Calculated properties

Task: estimate the DFT-HSE06 result for the (11-1) surface plane of monoclinic ZnSe2O5 (space group #15) (O-terminated, with Se beneath, from the bulk band edges).
Answer: electron affinity 2.52 eV

Task: estimate the r2SCAN+rVV10 result for a statistically disordered mixed crystal of AgInxGa1−xTe2 (x = 0.1) (space group #122).
Answer: cell volume per atom 30.5 Å³/atom

Q: What does DFT-HSE06 give for the (001) surface plane of tetragonal AgCu2TaS4 (space group #111) (terminated by a half layer of Ag, with 2 S beneath, from the bulk band edges)?
A: The VBM depth below vacuum is 4.79 eV.

Q: What does DFT-HSE06 give for Mn diffusing interstitially in zinc-blende BAs (q=+1, unpaired electrons: 4) (remark: this method missed its lab check)?
A: The migration energy Em for 3D transport is 1.54 eV.

Q: What does DFT-r2SCAN give for the (10-10) surface plane of hexagonal Sm3FeAlS7 (space group #173) (terminated by a half layer of Fe, with 2 S beneath)?
A: The surface energy σ is 0.63 J m⁻².

Task: estimate the r2SCAN+rVV10 result for the (0001) surface of Ni2SbTe2 (space group P63/mmc) (ending in Te over Ni).
Answer: energy per unit area to cleave the crystal 31.1 meV Å⁻² and isotropic surface stress f (tensile positive) 0.8 N/m

Q: What does r2SCAN+rVV10 with HSE06 band edges give for interstitial Cd in HgCdTe2 (space group Pmn21) (remark: further charges may be stable)?
A: The unpaired electron count at charge +2 is 0.00 and the unpaired electron count at charge +1 is 1.

Task: estimate the DFT-r2SCAN result for the (01-12) surface plane of rhombohedral Ca2Ni7 (space group #166) (CaNi2-terminated, with 2 Ni beneath).
Answer: work function 3.40 eV

Task: estimate the DFT-r2SCAN result for a neutral missing N atom (v_N) in orthorhombic LaNi2AsN (space group #63) (N-rich).
Answer: E_f (unrelaxed) 1.56 eV and change in net magnetic moment 0.0 Bohr magnetons

Q: What does r2SCAN with HSE06 band edges give for antisite Mg on the Ba sublattice (Mg_Ba) in trigonal Ba3MgTa2O9 (space group #164) (crystallographic site 1a located at 0, 0, 0)?
A: The emission linewidth at 300 K for electron capture by the +1 charge state is 0.69 eV.

Q: What does r2SCAN with HSE06 band edges give for Tb at the Cu position in CuNbO$_3$ (space group C2/m) (4g site at (0, 0.15, 0), under growth conditions most favorable to the defect) (remark: further charges may be stable)?
A: The energy of defect formation with the Fermi level at the gap centre is 1.50 eV.

Q: What does DFT-r2SCAN give for tetragonal BaLa4Cu4FeO13 (space group #83)?
A: The magnetic moment per atom is 0.00 Bohr magnetons per atom.

Q: What does DFT-HSE06 give for a La-for-Ba substitution (La_Ba) in double perovskite Ba2ZnMoO6 (remark: further charges may be stable)?
A: The transition level ε(1+/0) measured from the VBM is 3.24 eV and the transition level ε(1+/0) measured down from the CBM is 0.39 eV.

Q: What does DFT-r2SCAN give for the (110) surface plane of monoclinic Li4SeO5 (space group #15) (Li-terminated, with O beneath)?
A: The energy of occupied surface states above the valence band maximum is 0.41 eV and the isotropic surface stress f (tensile positive) is -0.7 N/m.

Task: estimate the r2SCAN with HSE06 band edges result for a Cu interstitial (Cu_i) in triclinic Ag3Cu3P2S8 (space group #1) (in the growth regime where the defect forms most readily) (remark: further charges may be stable).
Answer: E_form at the VBM (q = +1) 0.46 eV and E_form at the VBM (q = -1) 3.90 eV

Task: estimate the DFT-r2SCAN result for the (001) surface of PbAlO(BO3) (space group Pnma) (ending in O over Pb, B, 2 O, O and 2 Al, from the bulk band edges).
Answer: electron affinity 3.87 eV

Task: estimate the DFT-r2SCAN result for the (0001) surface plane of hexagonal Nb2Mn3Ni (space group #194) (terminated by a half layer of Ni, with Nb beneath).
Answer: work function 3.61 eV

Task: estimate the r2SCAN+rVV10 with HSE06 band edges result for a missing As atom (v_As) in monoclinic K3Al2As3 (space group #11) (reduced coordinates (0.67, 0.25, 0.26), position 2e).
Answer: unpaired electron count at charge +1 0.00, unpaired electron count at charge 0 1, unpaired electron count at charge -1 0.00 and unpaired electron count at charge -2 1

Task: estimate the DFT-HSE06 result for the (110) surface plane of monoclinic Cu2HgSiTe3Se (space group #8) (terminated by a half layer of Hg, with Te, Cu and Se beneath, from the bulk band edges).
Answer: VBM depth below vacuum 4.80 eV

Q: What does DFT-r2SCAN give for the (001) surface plane of tetragonal Ta3Si (space group #86) (Ta-terminated, with Ta and TaSi beneath)?
A: The work function is 3.62 eV.

Q: What does DFT-r2SCAN give for the (0001) surface plane of rhombohedral YOF (F-terminated, with Y beneath)?
A: The surface energy σ is 0.52 J m⁻².

Q: What does DFT-r2SCAN give for the (011) surface plane of orthorhombic Ba3Pt4In4 (space group #71) (Ba-terminated, with In and Pt beneath)?
A: The work function is 2.45 eV.

Task: estimate the DFT-r2SCAN result for the (111) surface plane of η-Ti3NiAl2O (terminated by a half layer of Ti, with NiO3 beneath).
Answer: work function 3.16 eV

Task: estimate the r2SCAN with HSE06 band edges result for a C-for-O substitution (C_O) in sanbornite (BaSi2O5) (Wyckoff 4c, x = 0.34, y = 0.25, z = 0.04, in the chemical potential limit that most favors the defect) (remark: further charges may be stable).
Answer: energy of defect formation with the Fermi level at the gap centre 4.01 eV